We ran PBEsol on Lu5Ni2In4 [Pbam] (r2SCAN structure, axes c < a < b) and found that its ballistic conductance per area (across the (001) plane) is 0.468 ×10¹⁵ S/m², its ballistic conductance per area (across the (100) plane) is 0.290 ×10¹⁵ S/m², its ballistic conductance per area (across the (010) plane) is 0.217 ×10¹⁵ S/m², its ballistic conductance per area (across the (110) plane) is 0.282 ×10¹⁵ S/m², its ballistic conductance per area (across the (101) plane) is 0.473 ×10¹⁵ S/m² and its ballistic conductance per area (across the (011) plane) is 0.468 ×10¹⁵ S/m².

When an O vacancy near the interface of Si2N2O on Si(001) (2.8 Å into the amorphous Si2N2O from interface 2, at a site bonded to 2 Si) is calculated with r²SCAN (remark: one site in one model; a metastable level in HSE06; the same calculation in HSE06 missed its lab check), the transition level above valence band of Si (+2/+1) is 0.39 eV.

When an O atom (in CHO2; bonded to C, and to Hf of the surface) of reacted HCOOH (split into CHO2 (on Hf) and H (on O)) on (-111) face of monoclinic-phase HfO2 hydroxylated to 2.3 terminal and 2.3 bridging OH nm⁻² with 2.3 coadsorbed H2O nm⁻² (coverage 0.76 × 10¹⁴ cm⁻²) is calculated with HSE06 ΔSCF on r2SCAN+rVV10 geometries (remark: not checked against measurements; other products may be lower), the core-level O 1s binding-energy shift (relative to O bonded to C in gaseous HCOOH) is -1.98 eV.

When W(110)-supported Rh6 cluster (lowest-energy geometry found, no chemical reaction with the support) is calculated with PBEsol (remark: the same calculation in r2SCAN+rVV10 missed its lab check), the binding energy per atom against isolated adatoms (positive if bound) is 0.20 eV, the energy to detach one atom as an isolated adatom is 0.22 eV, the energy per atom relative to the bulk metal is -0.61 eV, the binding energy per atom against free atoms (positive if bound) is 7.29 eV, the energy to split into adsorbed clusters of 4 and 2 atoms is 0.45 eV and the energy to split into adsorbed clusters of 3 and 3 atoms is 0.51 eV.

We ran scalar-relativistic PBE0 on a pair of neutral Br and Cd atoms in vacuum (lowest electronic state found, relative to the separated-atom limit) (remark: not checked against measurements) and found that its interaction energy (2.2 Å apart) is -1.188 eV and its interaction energy (2.4 Å apart) is -1.695 eV.

When the gas-phase reaction ZnHMe → ZnH + Me is calculated with r2SCAN-D4//PBE0-D3(BJ) (remark: the same calculation in ωB97M-V missed its lab check), the bond dissociation enthalpy at 298 K is 288.8 kJ/mol.

We ran r2SCAN + harmonic transition-state theory on defect-free O site near the all-amorphous interface of SiO2 on InGaZnO4, atomistic model 2 (6.4 Å into the amorphous InGaZnO4 from interface 2, total charge +1, reaction: O-H → H on another O, sought towards the channel's middle) (remark: one path at one site in one model; may include a change elsewhere in the stack; the products have a lower arrangement; only H's modes are counted; no tunnelling; not checked against measurements) and found that its kinetic isotope effect on the reverse rate, hydrogen over deuterium (at 125 °C) is 3.4 and its kinetic isotope effect on the reverse rate, hydrogen over deuterium (at 400 °C) is 2.2.

We ran a collision-limit estimate on r2SCAN-D4//PBE0-D3(BJ) on the gas-phase reaction InCl2(SMe) → InCl2 + SMe (remark: not checked against measurements) and found that its log10 of an upper bound on the high-pressure rate constant in s⁻¹ (200 °C) is -10.1, its log10 of an upper bound on the high-pressure rate constant in s⁻¹ (300 °C) is -5.1 and its log10 of an upper bound on the high-pressure rate constant in s⁻¹ (400 °C) is -1.6.

We ran ωB97M-V/C-PCM//B3LYP-D4 on the breaking of the Si-O bond in a cluster model of SiO2, Si(OSiH3)F2-OSiH3, on reaction with NH2O⁻ in the aqueous phase (3 extra explicit H2O, [etchant] = 1 M, associative pathway) (remark: this method missed its lab check) and found that its Gibbs energy barrier at 25 °C (largest rise from the reactants or any minimum reached first) is 75.9 kJ/mol and its log10 of the Eyring rate per bond in s⁻¹ (25 °C, 1 mol/L of etchant) is -0.5.

We ran r2SCAN+rVV10 with PBEsol's Born charges and ε∞ on anatase TiO2 with 1 Sr for Ti and 1 O vacancy in 12 formula units (lowest arrangement found, stress-free, space group P1, the ideal anatase cell's axes a ≤ b, single domain at 0 K and fixed strain) (remark: this method missed its lab check; the anatase cell is partly reconstructed) and found that its permittivity between fields of ±1 MV/cm (along b) is 42.4, its polarization induced by 1 MV/cm (along b, in the stiffer sense) is 3.59 μC/cm², its energy density stored at 1 MV/cm (along b, in the stiffer sense) is 1.78 J/cm³, its polarization induced by 1 MV/cm (along b, in the softer sense) is 3.75 μC/cm² and its energy density stored at 1 MV/cm (along b, in the softer sense) is 1.87 J/cm³.

We ran r²SCAN on an O atom (bonded to 1 In, 1 Ga and 2 Zn; 3.72 Å from the defect) at an O vacancy holding two H (charge 0; as two H on metals; the missing O was bonded to 1 In, 1 Ga and 2 Zn; nearest metals Ga at 1.9 Å, Zn at 2.1 Å, Zn at 3.1 Å, In at 3.3 Å and In at 3.4 Å) in a-InGaZnO4 model prepared by cooling at 270 K/ps (remark: such values missed their lab check; a learned potential made the glass; includes a lasting rearrangement of the glass) and found that its quadrupole coupling C_Q of ¹⁷O is 3.77 MHz and its field-gradient asymmetry η is 0.64.

When the gas-phase reaction IrCp(CO)(NCMe) → IrCp(CO) + MeCN (NCMe: acetonitrile) is calculated with a collision-limit estimate on ωB97M-V//PBE0-D3(BJ) (remark: not checked against measurements; a ground state's spin is unsure), the log10 of an upper bound on the high-pressure rate constant in s⁻¹ (200 °C) is 1.9, the log10 of an upper bound on the high-pressure rate constant in s⁻¹ (300 °C) is 4.7 and the log10 of an upper bound on the high-pressure rate constant in s⁻¹ (400 °C) is 6.7.

When the GeH2Cl + F⁻ channel of DEA to gaseous GeH2FCl is calculated with r2SCAN-D4//ωB97X-D3(BJ) (remark: not checked against measurements), the thermochemical threshold energy at 0 K is 2.01 eV.

When In2O3 (space group Ia-3) with 6.25% of the In atoms replaced by W (1.9×10²¹ cm⁻³) (periodic array of neutral dopants, site beside 6 O, at the undoped r2SCAN lattice, site symmetry 2) is calculated with r²SCAN (remark: not checked against measurements; another form is close in energy, and other methods may prefer it), the change from spin-orbit coupling in the Fermi level's depth in the band (undoped host with as many electrons in rigid bands) is -0.002 eV.

When an I atom (bonded to 3 Ir of the surface) of reacted HfI4 (split into HfI3 (on Ir) and I (on Ir)) on bare (111)-oriented iridium surface (coverage 0.98 × 10¹⁴ cm⁻²) is calculated with PBEsol ΔSCF on r2SCAN+rVV10 geometries (remark: its lab check passed, but had no case like this; other products may be lower), the core-level I 3d5/2 binding energy (from the Fermi level, calibrated to one measured line) is 619.88 eV.

When the gas-phase abstraction TiBr4 + H → TiBr3 + HBr is calculated with transition-state theory with Eckart tunneling on PBE0-D3(BJ)//ωB97X-D3(BJ) (remark: not checked against measurements), the log10 of the rate constant in cm³ molecule⁻¹ s⁻¹ (100 °C, high-pressure limit) is -10.9, the log10 of the rate constant in cm³ molecule⁻¹ s⁻¹ (200 °C, high-pressure limit) is -10.6, the log10 of the rate constant in cm³ molecule⁻¹ s⁻¹ (300 °C, high-pressure limit) is -10.4 and the log10 of the rate constant in cm³ molecule⁻¹ s⁻¹ (400 °C, high-pressure limit) is -10.2.

We ran harmonic transition-state theory on r2SCAN+rVV10//rev-vdW-DF2 on the elementary step SiCl3F* + * → SiCl2F* + Cl* on NbSi2(10-12) with Si termination (remark: the same calculation in rev-vdW-DF2 missed its lab check on barriers) and found that its log10 of the forward rate constant in s⁻¹ (200 °C) is 6.1, its log10 of the forward rate constant in s⁻¹ (300 °C) is 7.2, its log10 of the forward rate constant in s⁻¹ (400 °C) is 7.9, its log10 of the backward rate constant in s⁻¹ (300 °C, per site at unit coverages) is -1.6 and its log10 of the reaction probability per collision from the gas (300 °C) is -5.9.

We ran r2SCAN on r2SCAN+rVV10 geometries on a C atom (bonded to H and 2 C; one of 2 alike) of gaseous 1,3-butadiene (isolated molecule) and found that its Bader charge of C (ground state) is -0.07 e and its Bader charge of C (with the core hole, counting its charge) is -1.22 e.

We ran PBEsol on an interstitial Ti atom (Ti_i) in diamond-cubic germanium (lowest-energy structure on the migration pathway) (remark: the same calculation in r2SCAN missed its lab check) and found that its relaxation volume (charge +1, Fermi level at the valence band top) is 14.8 Å³ and its relaxation volume (charge +1, Fermi level at the conduction band bottom) is 21.9 Å³.

We ran ωB97M-V//ωB97X-D3(BJ) on Cl⁻ formation from gaseous BClBr2 by electron-induced ion-pair dissociation, leaving BBr2⁺ (remark: not checked against measurements) and found that its thermochemical threshold energy at 0 K is 8.55 eV.

When a pair of neutral O and W atoms in vacuum (lowest electronic state found, relative to the separated-atom limit) is calculated with scalar-relativistic MP2 (remark: not checked against measurements; lacks spin-orbit coupling, which matters here), the interaction energy (0.8 Å apart) is 142.9 eV, the interaction energy (0.9 Å apart) is 79.20 eV, the interaction energy (1 Å apart) is 42.93 eV, the interaction energy (1.1 Å apart) is 21.09 eV, the interaction energy (1.2 Å apart) is 7.885 eV and the interaction energy (1.3 Å apart) is 0.004 eV.

We ran ωB97M-V//ωB97X-D3(BJ) on the gas-phase dissociative electron attachment e⁻ + NiHCl → NiH⁻ + Cl (remark: not checked against measurements; a ground state's spin is unsure) and found that its thermochemical threshold energy at 0 K is 3.04 eV.

When tris(acetylacetonato)ruthenium adsorbed on amorphous TiO2 with 4.1 OH/nm² (surface cell area 1.46 nm²) is calculated with optB88-vdW//r2SCAN+rVV10 (remark: not checked against measurements; a lower, reacted state exists; one patch of a glass that a learned potential made), the molecular adsorption energy (negative if bound) is -1.69 eV.

When Ca7Tl3N2 [Cmmm] (crystal structure from r2SCAN, cell edges c, a, b in order of increasing length) is calculated with r2SCAN + Boltzmann transport with a constant mean free path (remark: this method missed its lab check; may not be converged; so anisotropic that a polycrystal's value can lie far from the mean), the apparent carrier density from the size of the mean Hall coefficient at 295 K is 1.26 ×10²² cm⁻³ and the Hall mobility at 295 K per nm of mean free path is 2.15 cm²/(V s).